First-principles data

At the r²SCAN+rVV10 level, Cu(C4H4N2)(NO3)2·2H2O in C2/c shows a formation enthalpy of -0.43 eV per atom.
At the derived from the RPA on the spins' coupling (on r²SCAN+U's orbitals) level, CaMn2SnO6 in R3 shows a ΔE_RPA = E(FM) − E(lowest antiparallel order) of -6.1 meV per magnetic atom.
At the G0W0 from r²SCAN level, strontium dialuminate in C2/c shows an offset of the lowest direct bandgap above the fundamental bandgap in one-shot GW before excitonic corrections of 0.00 eV.
According to r²SCAN+U, MgFe2O(PO4)2 in Pnma has a magnetic moment of 0.00 μ_B/atom.
At the r2SCAN level, MnAl3 in I4/mmm (no spin) shows an atomic volume of 13.5 Å³/atom.
According to r2SCAN, Zr2Ir6B in Fm-3m has a G of 154 GPa and a Young's modulus E of 392 GPa.
According to r2SCAN, MgTi4Co5 in P4/mmm has an atomic volume of 13.4 Å³/atom.
At the r²SCAN+rVV10 level, La3SiI3 in I4132 shows a magnetic moment of 0.00 μ_B/atom.
At the r²SCAN+DMFT at 600 K, paramagnetic level, BiIrO4 in P21/c shows a DMFT mass enhancement of 1.32, a DMFT Sommerfeld coefficient Cel/T per formula unit of 13.3 mJ/(mol K²), a largest unscreened (instantaneous) local moment along one axis within DMFT of 1.48 μB, a maximum persistent local moment μ_loc (one Cartesian component, paramagnetic DMFT) of 0.34 μB and a paramagnetic DMFT band gap of 0.0 eV.
According to diffusion Monte Carlo on cohesion (with LDA's fixed nodes), SbSiTe3 in R-3 has a diffusion Monte Carlo cohesive energy of 3.00 eV per atom.
At the r2SCAN level, the (010) surface of Lu2Co3Si5 in C2/c shows an electron work function of 4.04 eV.
At the HSEsol level, Zn3MnS4 in P3m1 shows an atomic volume of 19.9 Å³/atom.
At the r²SCAN+U level, Na3Cu(CO3)(PO4) in P21/m shows a bulk modulus K of 69 GPa.
According to r²SCAN+DMFT at 600 K with a fixed double counting, paramagnetic, Co3SnB in Pm-3m has a paramagnetic DMFT band gap of 0.0 eV.
At the spin-polarised G0W0 from HSE06 level, Ge2VO6 in C2/c shows an E(lowest unoccupied d) − E_CBM (G₀W₀/HSE06) of 0.00 eV.
According to HSE06, ScGaO3 in Pm-3m has an atomic volume of 10.4 Å³/atom.